Calculations on trigonal SnSi2CGe2 [P3m1, No. 156] with PET-OMat-S (machine-learned potential) (remark: doubtful: it includes the strain energy of another functional's geometry) yield an E_f of 0.32 eV atom⁻¹.

With DFT (r2SCAN), we obtain for orthorhombic Mn2PdO4 [Pbam, No. 55] a largest atomic spin magnetic moment of 4.440 μ_B.

With PET-OMat-S (machine-learned potential), we obtain for cubic platinum dialuminide [Fm-3m, No. 225] (lattice fixed to that of PtIn2) a G_VRH of 28.06 GPa, a Young's modulus E in the Hill approximation of 62.52 GPa, an elastic stiffness c11 of 57.85 GPa, an elastic stiffness c12 of 11.57 GPa and an elastic stiffness c44 of 31.92 GPa.

Calculations on a sheet of Al2InGaTeSe3 (+1% biaxial strain in its plane) with PBE0@PBE yield a computed minimum direct band gap of 3.362 eV.